First-principles data

crystal; case; method; remark; result
Rh(CO)2* → Rh(CO)* + CO* on Rh(100); -; rev-vdW-DF2; "this method missed its lab check; an earlier saddle may be higher"; activation energy from the adsorbed reactant 0.18 eV
elementary step Ru(CH2CHCHCH2)(CO)3* → Ru(CH2CHCHCH)(CO)3* + H* on O-covered Ru(0001) with 10.1 preadsorbed O atoms per nm²; 1.59 nm² cell; r²SCAN+rVV10//rev-vdW-DF2; "the same calculation in rev-vdW-DF2 missed its lab check on clean surfaces' barriers; a ligand is bound by another atom than usual"; activation energy from the adsorbed reactant 0.99 eV
the reaction (CH3)2NNH2* → CH3N(CH2)NH2* + H* on Mo(110) precovered with 1.7 C6H6 per nm²; 1.75 nm² cell; r²SCAN+rVV10//rev-vdW-DF2; the same calculation in rev-vdW-DF2 missed its lab check on clean surfaces' barriers; activation energy from the adsorbed reactant 0.38 eV
decomposition of adsorbed (CH3)2NNH2 to adsorbed N(CH3)2 and adsorbed NH2 on Ir(111) with 7.8 preadsorbed Cl atoms per nm²; 1.03 nm² cell; r²SCAN+rVV10//rev-vdW-DF2; "the same calculation in rev-vdW-DF2 missed its lab check on clean surfaces' barriers; the barrier may be too high, as the path starts above the reactants' lowest state; the saddle has no imaginary mode on a rigid slab; the layer rearranges into a higher form than its reference, and a lower one may exist; the search may have missed a lower arrangement of the layer"; "activation energy from the adsorbed reactant 1.67 eV; coverage-induced shift of the transition-state energy from its clean-surface value, both relative to the gas phase 1.97 eV"
the reaction Al(N(CH3)2)2(EtCp)* → Al(N(CH3)2)(EtCp)* + N(CH3)2* on Al/Ru-terminated RuAl(110); -; r²SCAN+rVV10//rev-vdW-DF2; "the same calculation in rev-vdW-DF2 missed its lab check; an adsorbate's ring lies on the surface, and has nearly left its metal; the slab's lower magnetic state isn't used"; activation energy from the adsorbed reactant 1.35 eV
splitting of chemisorbed SiHF into adsorbed SiF and a hydrogen adatom on Si-terminated Mo5Si3(110); -; rev-vdW-DF2; "this method missed its lab check; the barrier may be too low, as DFT didn't follow the whole path"; activation energy from the adsorbed reactant 0.58 eV
reaction Co(acac)2* → Co(CH3C(O)CC(CH3)O)(acac)* + H* on Co/Si-terminated CoSi2(110); acac: acetylacetonate; RPBE//rev-vdW-DF2; -; "activation energy from the adsorbed reactant 1.31 eV; ETS − E(gas-phase reactant) 1.13 eV"
elementary step SiI3OC(CH3)(CHC(CH3)(O))* → SiI3* + acac* on Ni/Si-terminated NiSi(010), axis setting b < a < c; acac: acetylacetonate; rev-vdW-DF2; "this method missed its lab check; a lower, chelated state may have been missed; it probably has a faster way to split; only an estimate, as no saddle converged"; activation energy from the adsorbed reactant 0.14 eV
elementary step Al(CH3)I* → AlI* + CH3* over Al/Cu-terminated CuAl2(101) (θ phase); -; RPBE//rev-vdW-DF2; -; activation energy from the adsorbed reactant 0.71 eV
the reaction Ti(CH3)Cl3* → Ti(CH3)Cl2* + Cl* on Si-terminated C54-TiSi2(111) precovered with 17.6 H per nm²; 1.36 nm² cell; optB88-vdW//rev-vdW-DF2; "the same calculation in rev-vdW-DF2 missed its lab check on clean surfaces' barriers; the surface itself rearranges; the layer rearranges into a higher form than its reference, and a lower one may exist; it may split as it lands; the layer has a lower arrangement that the search missed; the barrier may be far too high, as the path may not begin at the reactant's lowest pose; the saddle has no imaginary mode on a rigid slab; the search may have missed a lower arrangement of the layer; may include a further rebuilding of the surface"; activation energy from the adsorbed reactant 0.88 eV